Computed values

Q: What does r²SCAN, at 300 K with vibrations give for Al$_{2}$Li$_{3}$ in R-3m?
A: The r2SCAN volume at 300 K including vibrational effects is 16.67 Å^3/atom.